formula  space group  case  theory  remark  Hall carrier density at 295 K from the absolute value of the average Hall coefficient [×10²² cm⁻³]  ratio of Hall mobility to mean free path (in nm) at 295 K [cm2/V·s]
orthorhombic nickel digermanide  Cmce  r²SCAN geometry, cell setting with c < b < a  HSE06 + Boltzmann transport with a constant mean free path  the same calculation in r2SCAN missed its lab check  9.21  0.548
tetragonal Al5Ni2Zr  I4/mmm  at the r2SCAN equilibrium geometry  LAK + Boltzmann transport with a constant mean free path  the same calculation in r2SCAN missed its lab check; so anisotropic that a polycrystal's value can lie far from the mean  2.77  1.33